Nb<sub>2</sub>BSb [P6<sub>3</sub>/mmc] / HISS / theoretical energy gap: 0.00 eV